{"compound": "2H-zinc sulfide", "system": "Cr replacing Zn, 1 in 18", "method": "PBEsol", "ΔE_sub [eV]": 1.78}
{"compound": "orthorhombic CaTiO3", "space_group": "Pnma", "system": "Zn substituting for Ca, 1 in 8", "method": "r2SCAN", "remark": "doubtful: it includes the strain energy of another functional's geometry", "ΔE_sub [eV]": 4.39}
{"compound": "molybdenum phosphide", "space_group": "P3m1, no. 156", "system": "La replacing Mo, 1 in 18", "method": "HSE06", "remark": "doubtful", "ΔE_sub [eV]": 2.91}
{"compound": "InGa6As7", "space_group": "I-4m2", "system": "Ge substituting for As (site 4 of 4), 1 in 35", "method": "PET-MAD-S 1.6 (machine-learned potential)", "ΔE_sub [eV]": 1.16}